monoclinic Sr₄Ag₂Au₅ (P2/m, No. 10) was studied in DFT-r2SCAN, where its DOS at EF with SOC equals 0.33 per eV per atom.
Within DFT-r2SCAN, rhombohedral Sr₂CaPt₇Si₂ (R3̄m, No. 166) is found to have a DOS at EF with SOC of 0.35 per eV per atom.
Within DFT-r2SCAN, ScRh4Sn3 (I4/mmm) is found to have a formation energy per atom of -0.62 eV per atom.
Within DFT-r2SCAN, rhombohedral Sc₈CSe₃S₃ (R3̄m, No. 166) is found to have an interband contribution to ε2 at 0.5 eV of 40, an interband contribution to ε2 at 0.75 eV of 32, an interband contribution to ε2 at 1 eV of 23, an interband contribution to ε2 at 1.25 eV of 17, an interband contribution to ε2 at 1.5 eV of 13 and an interband contribution to ε2 at 2 eV of 7.5.